First-principles data

compound	symmetry	case	functional	remark	result
reaction Rh(MeCp)* → Rh* + (MeCp)* on Rh(100)	-	-	RPBE//rev-vdW-DF2	a ligand is bound by another atom than usual; an adsorbate's ring lies on the surface, and has nearly left its metal	barrier height from the adsorbed reactant to the transition state 0.16 eV
reaction of HF with Si(OH)₃(PH₂) in water to give SiF(OH)₃ and PH₃	-	undissociated molecules at 1 mol/L in pure water, no explicit solvent	ωB97M-V/C-PCM//B3LYP-D4	checked against only a few measurements	Gibbs free energy of reaction at 25 °C -135.2 kJ mol⁻¹
C in an interstitial site at the Σ5 (310)[001] symmetric tilt grain boundary of fcc Cu	-	one C atom per 0.20 nm² of boundary, pulled along its normal at 0 K with the lateral lattice held, 40-site bicrystal 3.6 Å across at its narrowest with boundaries 12 Å apart, strain counted from the clean bicrystal's length, tension positive	RPBE	-	normal stress at 18% strain 11.8 GPa; normal stress at 18.75% strain 8.8 GPa; normal stress at 19.5% strain 11.4 GPa
vanadium mononitride	P-6m2, hexagonal	Ag impurity, rich limits set by the pure elements or spontaneous vacancies, ignoring other compounds	PBEsol on r²SCAN geometries	the same calculation in r2SCAN missed its lab check; this route is in doubt	equilibrium activation energy for diffusion by the V vacancy mechanism, relative to its most stable site (V-rich limit) 7.26 eV; activation energy for N-vacancy-mediated diffusion at equilibrium under V-rich conditions, referenced to the most stable site 6.00 eV; activation energy for V-vacancy-mediated diffusion at equilibrium under N-rich conditions, referenced to the most stable site 4.50 eV; equilibrium activation energy for diffusion by the N vacancy mechanism, relative to its most stable site (N-rich limit) 14.28 eV